amorphous SiO2 surface bearing 4.1 OH groups per nm², reaction EtSH → SEt* + H* (by S-H scission, opening one of the surface's Si-O bonds; EtSH = ethanethiol), supercell area 1.45 nm², p_gas = 10 Pa / transition-state theory on HSE06-D3(BJ)//r²SCAN+rVV10 (remark: r2SCAN+rVV10 missed its lab check on sticking probabilities; a lower path may exist; one patch of a glass that a learned potential made; the product can fall back, so it assumes a further step that takes 1 s; the slab has a lower form; with estimated vibrations) / log10 of the net rate per site in s⁻¹, ignoring competing reactions (150 °C): -14.0 / log10 of the net rate per site in s⁻¹, ignoring competing reactions (250 °C): -14.0 / log10 of the net rate per site in s⁻¹, ignoring competing reactions (350 °C): -13.9 / log10 of the net rate per site in s⁻¹, ignoring competing reactions (450 °C): -13.9